formula  case  functional  remark  weight of the assigned motion in the band [%]
α-cristobalite SiO2(101) with 4.9 single silanols per nm²  band of the torsion of OH bonded to Si (mixed with the motion of the slab's own bonds; the highest in wavenumber of 3 such; one mode per cell) at the reacting site after the step Si-O-H* + HfCl4 → Si-O-HfCl3* + HCl (earlier: SiCl4 binds at O-H and loses Cl as HCl, then H2O replaces the grafted group's Cl with OH, releasing HCl (three times)), 1.6 nm² cell  r2SCAN+rVV10  the product may have lower forms; less sure, as it couples to atoms that were held  64